formula & system & method & result \\
\hline
zinc-blende boron monophosphide & Pd on the B site & r2SCAN & Bader charge of the Pd atom (defect charge +2) -0.16 e; Bader charge of the Pd atom (defect charge +1) -0.18 e; Bader charge of the Pd atom (defect charge 0) -0.26 e; Bader charge of the Pd atom (defect charge -1) -0.34 e \\
α-PdCl2(110) & top Pd atom (originally bonded to 4 Cl) carrying 1 OH (the surface has 1 Cl fewer), 1.55 nm² cell & r²SCAN+rVV10 & Bader charge of the Pd atom 0.76 e; total Bader charge of the ligands -0.41 e; outward displacement of the Pd atom -0.05 Å; length of the Pd atom's shortest bond to the surface 2.31 Å; number of the Pd atom's remaining bonds to the surface 3 \\